Simulation summary

## V2O (P-3m1)
LDA+U results
density of states within about 0.2 eV of the Fermi energy: 0.601 states/eV per atom
average Fermi velocity: 2.751 10⁵ m/s

## Ni3O4 (Cmmm), -1.5% biaxial strain in the (001) plane
r2SCAN meta-GGA results
density of states within about 0.2 eV of the Fermi energy: 0.813 states/eV per atom
energy relative to the unstrained structure: 3.718 meV atom⁻¹
average in-plane normal stress (+ tensile, − compressive): -3.872 GPa

## barium bismuthate (No. 221), at a pressure of 4 GPa
HSE06 hybrid DFT results
density of states within about 0.2 eV of the Fermi energy: 0.119 states/eV per atom

## Sc2MnAlO6 (No. 146)
AM05 results
density of states within about 0.2 eV of the Fermi energy: 0.407 states/eV per atom
spin polarisation of the electronic states near the Fermi level: 100 %
largest local magnetic moment (spin contribution): 3.582 μ_B

## TaSe2 (R-3m), +2.4% uniaxial strain along [1-100], other dimensions held
HSE06+D3(BJ) results
density of states within about 0.2 eV of the Fermi energy: 0.453 states/eV per atom
average Fermi velocity: 6.109 10⁵ m/s

## Nb4W2CoNi (No. 166), under biaxial strain of +1% in the (0001) plane
r2SCAN meta-GGA results
density of states within about 0.2 eV of the Fermi energy: 0.828 states/eV per atom
spin polarisation of the electronic states near the Fermi level: 2.43 %
largest local magnetic moment (spin contribution): 1.654 μ_B
energy relative to the unstrained structure: 2.169 meV atom⁻¹
average in-plane normal stress (+ tensile, − compressive): 2.667 GPa

## Mg6MnAs2 (P-62m), +1.5% uniaxial strain along [0001], other dimensions held
DFT-LDA results
density of states within about 0.2 eV of the Fermi energy: 0.654 states/eV per atom
spin polarisation of the electronic states near the Fermi level: -47.79 %
largest local magnetic moment (spin contribution): 3.270 μ_B

## RhRu6 (No. 166)
HSE06 hybrid DFT results
density of states within about 0.2 eV of the Fermi energy: 0.798 states/eV per atom

## Fe5Pt4Ni (No. 47)
DFT-LDA results
density of states within about 0.2 eV of the Fermi energy: 0.720 states/eV per atom
spin polarisation of the electronic states near the Fermi level: -24.35 %
Voigt–Reuss–Hill shear modulus: 114.4 GPa
Young's modulus E in the Hill approximation: 297.9 GPa
largest local magnetic moment (spin contribution): 2.752 μ_B
mL (most magnetic element): 0.068 μ_B

## FeNi2Au (No. 166)
OFR2 results
density of states within about 0.2 eV of the Fermi energy: 0.957 states/eV per atom
average Fermi velocity: 3.399 10⁵ m/s
spin polarisation of the electronic states near the Fermi level: -67.51 %
largest local magnetic moment (spin contribution): 2.909 μ_B

## ReHfSe4 (Cmmm)
DFT-LDA results
density of states within about 0.2 eV of the Fermi energy: 0.907 states/eV per atom
spin polarisation of the electronic states near the Fermi level: -15.13 %
largest local magnetic moment (spin contribution): 0.400 μ_B

## Hf2IrGa3 (R-3m)
r²SCAN+SOC results
density of states within about 0.2 eV of the Fermi energy: 0.458 states/eV per atom